First-principles data

Task: estimate the ωB97M-V/C-PCM//B3LYP-D4 result for the aqueous oxidation of the Si-Si bond of Si(OSiH3)(SiH3)2-SiH3 (a cluster model of silicon under its native oxide) by HO2⁻ (stepwise oxidation mechanism, 3 additional explicit waters, etchant concentration 1 mol/L) (remark: this method missed its lab check).
Answer: ΔG‡(25 °C, largest rise from reactants or any earlier minimum) 21.7 kJ/mol and log10 of the Eyring rate constant per bond (s⁻¹) at 25 °C and 1 M etchant 9.0